First-principles data

AuBiTe(001) surface in P213, film thickness 3.4 Å / r²SCAN / E_surf 0.18 J m⁻²